Calculations on the initial uptake of SiHCl3 with no inhibitor on Si0.5Ge0.5(100)-(2×1), with one H on each dimer atom versus amorphous SiO2 with 4.1 OH per nm² (precursor at 10 Pa) with transition-state theory on ωB97M-V//r2SCAN+rVV10 (no better than guessing on published processes) (remark: r2SCAN+rVV10 missed its lab check on sticking probabilities; first steps on ideal surfaces, not a film's selectivity; one patch of a glass that a learned potential made; the limits are for a further step that takes 1 s or no time; the slab has a lower form; this approach missed its lab check on selectivity; uptake on H-terminated SiGe may be too high) yield a lower limit of log10 of the uptake-rate selectivity for H-terminated SiGe over SiO2 at 400 °C of -8.2, a lower limit of log10 of the uptake-rate selectivity for H-terminated SiGe over SiO2 at 500 °C of -6.8, a lower limit of log10 of the uptake-rate selectivity for H-terminated SiGe over SiO2 at 600 °C of -5.8, an upper limit of log10 S at 400 °C (S = uptake rate on H-terminated SiGe divided by that on SiO2) of -5.7, an upper limit of log10 S at 500 °C (S = uptake rate on H-terminated SiGe divided by that on SiO2) of -4.7 and an upper limit of log10 S at 600 °C (S = uptake rate on H-terminated SiGe divided by that on SiO2) of -3.9.